formula; case; theory; remark; result
SiO2(101) surface (α-cristobalite) bearing 4.9 OH/nm² as single silanols; "reaction O-SiH3* + O3 → O-SiH2(OOOH)* (oxidant's insertion; following O-H* + SiH3(NiPr2) → O-SiH3* + HNiPr2; the grafted Si is bonded to one O of the surface), lateral cell area of 1.63 nm²"; HSE06-D3(BJ)//r²SCAN+rVV10; "not checked against measurements; one determinant describes ozone poorly"; "energy barrier measured from the adsorbed state 0.40 eV; TS energy vs. separated reactants 0.18 eV; activation energy of the reverse reaction 4.14 eV; max(E_j − E_i) over all states i and later states j of the reaction path 0.40 eV"
H-terminated Ge(111) (one H per surface Ge atom); etch step (*Ge)3GeH + HF(g) → (*Ge)2GeHF + *GeH (HF breaking the Ge-Ge back bond), 1.25 nm² slab model; r²SCAN+rVV10; this method missed its lab check on barriers; "activation energy E_a with respect to the adsorbed reactant state 1.92 eV; E_TS (relative to separated reactants) 1.76 eV; reverse barrier height 1.18 eV"
hydrogen-passivated (2×1) reconstruction of the silicon (001) surface, outside the reaction site; reaction BH3(g) → BH2* + H* (dissociative adsorption) at the two atoms of one dimer (bare Ge and bare Ge), lateral cell area of 2.36 nm²; HSE06-D3(BJ)//r²SCAN+rVV10; r2SCAN+rVV10 missed its lab check on barriers; "energy barrier measured from the adsorbed state 0.06 eV; TS energy vs. separated reactants -1.59 eV; activation energy of the reverse reaction 0.22 eV"
otherwise hydrogen-terminated Si(001) 2x1 surface with rebonded SB-type steps; "reaction AsH2* + H* → AsH* + H2(g) (elimination from an adsorbed fragment; the group's H leaves with the other site's H) at two neighbouring rebonded atoms at a step's foot (Si-AsH2 and Si-H), lateral cell area of 4.73 nm²"; r²SCAN+rVV10; "not checked against measurements; a spin crossing wasn't calculated"; activation energy 2.09 eV
hydroxylated monoclinic ZrO2 (-111) surface with a bridging OH density of 4.5 nm⁻²; reaction O-H* + RuCpEt(CO)2 → O-Ru(C5H5)(CO)2* + C2H6 (RuCpEt(CO)2 = dicarbonyl(cyclopentadienyl)(ethyl)ruthenium), slab cell with a surface area of 1.33 nm²; optB88-vdW//r²SCAN+rVV10; "r2SCAN+rVV10 missed its lab check on barriers; the saddle may be that of another motion"; "reaction barrier from the adsorbed state 1.62 eV; apparent activation energy relative to the separated reactants 0.68 eV"
amorphous HfO2 surface with 6.7 OH groups per nm² following the reaction MoOCl4 → MoOCl3* + Cl*; reaction MoOCl3* + H2 → MoHOCl2* + HCl, slab cell with a surface area of 1.19 nm²; rev-vdW-DF2//r²SCAN+rVV10; "not checked against measurements; a lower path may exist; one patch of a glass that a learned potential made; the precursor's own reaction is doubtful; the reference surface relaxed to a lower form"; "reaction barrier from the adsorbed state 1.21 eV; apparent activation energy relative to the separated reactants 1.18 eV"
bare Si(001)-2×1 surface with one Ga atom occupying the closest equivalent top-layer position that has no bond to the site; reaction PH3(g) → PH2* + H* (dissociative adsorption) at the two atoms of one dimer (bare Si and bare Si), lateral cell area of 2.36 nm²; RPBE//r²SCAN+rVV10; "r2SCAN+rVV10 missed its lab check on barriers; the adsorbed state is at another site"; energy barrier measured from the adsorbed state 0.73 eV
H-passivated Si(001)-(2×1) with one C atom immediately below the reaction site; "reaction Ge2H6(g) + H* → GeH3* + GeH4(g) (exchange with a surface group; the molecule's Ge atom gives one of its own H atoms to the leaving group, and takes the surface's) at a surface Si atom, lateral cell area of 2.36 nm²"; rev-vdW-DF2//r²SCAN+rVV10; not checked against measurements; "energy barrier measured from the adsorbed state 1.41 eV; TS energy vs. separated reactants 1.08 eV; activation energy of the reverse reaction starting from the adsorbed products 1.35 eV; overall kinetic barrier for reaction and desorption (largest cumulative climb between any state and a later one) 1.41 eV"
Cu2O(100) with 5.6 bridging OH per nm² (a model of copper's native oxide); "reaction [C4H9S]* + MoCl5 → Cl* + [C4H9S]MoCl4 at a full inhibitor layer of butanethiol (bound by BuSH + OH* → C4H9S* + H2O; 5.6 per nm²), 1.43 nm² cell"; HSE06-D3(BJ)//r²SCAN+rVV10; "not checked against measurements; a higher saddle may lie on the way; a surface atom is drawn up, over an unknown barrier; from a constrained structure, not a true saddle; includes a rearrangement of the surface; its electronic state is in doubt; the adsorbed precursor is ionized, so this holds only at about one per cell; the top may be a constrained point on the way into the layer"; reaction barrier from the adsorbed state 2.41 eV
H-covered Si(001)-2×1 with rebonded SB steps; reaction Cl(g) + H* → HCl(g) (abstraction by a radical) at a surface Si atom that is rebonded to a step, 4.73 nm² cell; r²SCAN+rVV10; "this method missed its lab check on barriers; no saddle was found; the barrier from the intact adsorbed state is unknown; the path is probably at a poor site"; "activation barrier from the start of the path 0.00 eV; overall kinetic barrier for reaction and desorption (largest cumulative climb between any state and a later one) 0.22 eV"
amorphous TiO2 surface bearing 4.1 OH groups per nm²; reaction Hf(OiPr)4 → Hf(OiPr)3* + OiPr* (Hf(OiPr)4 = tetraisopropoxohafnium), slab cell with a surface area of 1.46 nm²; optB88-vdW//r²SCAN+rVV10; "r2SCAN+rVV10 missed its lab check on barriers; a lower path may exist; one patch of a glass that a learned potential made"; "reaction barrier from the adsorbed state 0.73 eV; apparent activation energy relative to the separated reactants -2.28 eV"
hydroxylated α-Al2O3(0001) surface (15.3 bridging OH nm⁻²); "reaction O-H* + Si2Cl6 → O-Si(SiCl3)Cl2* + HCl (first ligand exchange; SiCl3 = trichlorosilyl), lateral cell area of 1.37 nm²"; ωB97M-V//r²SCAN+rVV10; "r2SCAN+rVV10 missed its lab check on barriers; a more strongly bound state lies off this path"; "energy barrier measured from the adsorbed state 0.77 eV; overall kinetic barrier for reaction and desorption (largest cumulative climb between any state and a later one) 0.77 eV"
β-phase Si3N4(0001) covered by 6.0 OH and 6.0 NH per nm²; reaction O-H* + HfCl4 → O-HfCl3* + HCl, slab cell with a surface area of 1.50 nm²; ωB97M-V//r²SCAN+rVV10; "r2SCAN+rVV10 missed its lab check on barriers; a lower path may exist; includes a surface proton's move; the slab has a lower form"; reaction barrier from the adsorbed state 1.64 eV
H-covered InP(001)-2×2; reaction GaCH3(g) + H* → GaH(CH3)* (insertion in a surface bond) at a surface P atom, 1 H atom per dimer, A_cell = 1.39 nm²; rev-vdW-DF2//r²SCAN+rVV10; not checked against measurements; "energy barrier measured from the adsorbed state 0.37 eV; TS energy vs. separated reactants -0.29 eV; activation energy of the reverse reaction 1.12 eV"
Ru (0001), bare; "reaction MoCl5 → MoCl4* + Cl* at a full inhibitor layer of 3-hexyne (bound by hexyne → C6H9* + ½ H2; 3.2 per nm²), slab cell with a surface area of 1.57 nm²"; rev-vdW-DF2//r²SCAN+rVV10; "not checked against measurements; an unconfirmed saddle; the adsorbed precursor is ionized, so this holds only at about one per cell"; reaction barrier from the adsorbed state 0.74 eV
pristine (100) surface of TiN; "reaction [C5H7O2]* + Mo(C6H6)2 → [C5H7O2]Mo(C6H6)* + C6H6 at a full inhibitor layer of acetylacetone (enol) (bound by Hacac → C5H7O2* + ½ H2; 3.4 per nm²), slab cell with a surface area of 1.78 nm²"; rev-vdW-DF2//r²SCAN+rVV10; "not checked against measurements; a higher saddle may lie on the way; a spectator ligand has slipped on or left its metal; an unconfirmed saddle; its electronic state is in doubt"; reaction barrier from the adsorbed state 4.13 eV
uncovered Cu(111) surface; etch step CHF3(g) → CHF2 (on 1 Cu) + F (on 3 Cu) (CHF3 breaking its C-F bond), A = 0.88 nm² per surface cell; rev-vdW-DF2//r²SCAN+rVV10; not checked against measurements; "energy barrier from the adsorbed state 1.73 eV; E_TS relative to the separated reactants 1.60 eV; activation energy of the reverse reaction 1.14 eV; largest cumulative energy rise between any state and a later one on the reaction pathway 1.73 eV"
fluorinated cubic bixbyite In2O3(111) (bridging F: 3.4 nm⁻²); etch step *InF2 + HF(g) → *InF2-F + H (on 1 O) (HF splitting its H-F bond), 1.78 nm² slab model; r²SCAN+rVV10; "not checked against measurements; no saddle was found; the barrier from the intact adsorbed state is unknown"; energy barrier measured from the path's initial state 0.00 eV
Mo (110), bare; reaction FC6H4NH2 → C6H5FN* + H* (by N-H scission), slab cell with a surface area of 1.12 nm²; RPBE//r²SCAN+rVV10; r2SCAN+rVV10 missed its lab check on barriers; "reaction barrier from the adsorbed state 0.86 eV; apparent activation energy relative to the separated reactants -0.21 eV"
Ta (110), bare; reaction BuSH → SH* + C4H9* (BuSH = butanethiol), slab cell with a surface area of 1.23 nm²; rev-vdW-DF2//r²SCAN+rVV10; "r2SCAN+rVV10 missed its lab check on barriers; a lower path may exist"; "reaction barrier from the adsorbed state 0.54 eV; apparent activation energy relative to the separated reactants -1.23 eV"
bare GaN(10-10); etch step HBr(g) → Br (on 1 Ga) + H (on 1 N) (HBr splitting its H-Br bond, starting over Ga and N), 0.99 nm² cell; r²SCAN+rVV10; "not checked against measurements; no saddle was found"; energy barrier measured from the path's initial state 0.00 eV
clean GaAs(001)-β2(2×4); reaction 2 As (top layer) → As2(g) + a dimer vacancy (desorption of a group V dimer) at the two atoms of one dimer (bare As and bare As), top-layer dimer, 2.55 nm² cell; r²SCAN+rVV10; "not checked against measurements; for the first to leave a perfect terrace; no saddle was found"; activation energy 3.56 eV
AlF3/α-AlF3(01-12) with one AlF3 unit added; ligand transfer F* + NbCl5 → Cl* + NbFCl4, which hands Cl to the added Al atom (originally bonded to 5 F), A = 1.92 nm² per surface cell; ωB97M-V//r²SCAN+rVV10; "r2SCAN+rVV10 missed its lab check on barriers; a higher saddle may lie on the way; a lower path may exist; the barrier may be largely the molecule's release from another site"; "energy barrier from the adsorbed state 1.55 eV; E_TS relative to the separated reactants -0.26 eV; E_a,rev (from the adsorbed products) 1.32 eV; overall barrier height with desorption, max(E_j − E_i) for state j after state i 1.81 eV"